[r2SCAN] Ta₃SbS₈ (space group P6₃mc, #186): Ta 5d electron count per atom (filled states) = 3.7, Sb 5s electron count per atom (filled states) = 1.8, occupied Sb 5s band centre relative to EF = -9.04 eV, Sb 5p electron count per atom (filled states) = 2.3, S 3p electron count per atom (filled states) = 4.5, occupied S 3p band centre relative to EF = -3.80 eV
[r²SCAN+U] Ba2CeYO5 (space group Cmc21): Y 4d electron count per atom (filled states) = 1.2, band center ε_4d − E_VBM of occupied Y states = -4.21 eV, O 2p electron count per atom (filled states) = 5.0, band center ε_2p − E_VBM of occupied O states = -3.77 eV